compound	space group	system	functional	result
In5BN6	Cm	-	GGA-PBE	lattice constant a 5.859 Å; lattice parameter b 10.27 Å; cell length c 5.833 Å
Zn2SSe	R3m	Cd_Zn (next to 3 S and 1 Se), 1 of 14 replaced	GGA-PBEsol	lattice constant a 3.911 Å; cell length c 19.16 Å; ⟨d⟩ from the doped site to its 4 NNs 2.545 Å; relative change in volume per atom 1.741 %